Simulation summary

## LaAg4Al2 (I4/mmm)
MACE-MPA-0 (machine-learned potential) results
remark: without LO-TO splitting
maximum zone-center phonon frequency (no LO-TO splitting): 316 cm⁻¹

## CuAgBiO3 (Pc)
SevenNet-0 (machine-learned potential) results
V/N: 15.0 Å³ per atom

## Sc4Pd2CuIn (R-3m)
MACE-MPA-0 (machine-learned potential) results
ΔHf: -0.60 eV per atom

## Cr2Rh3 (I4/mmm)
PBEsol results
D(E) averaged from about 0.2 eV below to about 0.2 eV above EF: 0.968 states/eV per atom
VRH shear modulus G: 155.1 GPa
E_Hill: 394.0 GPa
elastic stiffness c11: 569.5 GPa
elastic stiffness c12: 88.16 GPa
elastic stiffness c13: 199.9 GPa

## YTaN2 (Pnma), (010) facet, film thickness 4.8 Å
HSE12s+SOC results
D(E) averaged from about 0.2 eV below to about 0.2 eV above EF: 0.441 states/eV per atom

## Pd13Ni2 (P-1), neutral Pd-on-Ni antisite defect, Ni-rich limit, 30-atom supercell
optPBE-vdW results
remark: doubtful: it includes the strain energy of another functional's geometry
formation enthalpy: 0.01 eV

## K2Cd3SnP4 (Cm), (010) facet, film thickness 8.6 Å
r2SCAN results
average nearest-neighbour interatomic distance: 2.667 Å
geometric slab thickness excluding atomic radii: 6.961 Å
shortest interatomic distance d_min: 2.462 Å

## Mg2NiCu (Fm-3m), (110) facet, film thickness 6.5 Å
r²SCAN+rVV10 results
D(E) averaged from about 0.2 eV below to about 0.2 eV above EF: 0.502 states/eV per atom

## 4H-cadmium bromide, atomically thin sheet, 2 monolayers
HSE12s results
ionisation energy: 8.21 eV

## LiAlH4 (I41/a)
r2SCAN results
ΔHf: -0.19 eV per atom
experimental value: LiAlH4 (P21/c): formation enthalpy -116.3 kJ/mol (298.15 K)

## Fe5Ga (C2/m)
PBEsol results
D(E) averaged from about 0.2 eV below to about 0.2 eV above EF: 0.678 states/eV per atom
spin polarization P close to the Fermi level: 5.78 %
VRH shear modulus G: 87.43 GPa
E_Hill: 228.1 GPa
max. atomic spin moment ms: 2.284 μ_B
Poisson's ratio (Hill): 0.304

## Ca3Ag2Ge4 (C2/m)
PBEsol results
remark: without LO-TO splitting
maximum zone-center phonon frequency (no LO-TO splitting): 224 cm⁻¹